First-principles data

trigonal Ga3PSb2 [P3m1], [11-20] axis strained uniaxially by +2%
functional: GGA-PBEsol
density of states within about 0.2 eV of the Fermi level: 0.047 states/eV per atom
energy relative to the unstrained cell: 2.499 meV/atom
uniaxial stress, positive in tension: 1.642 GPa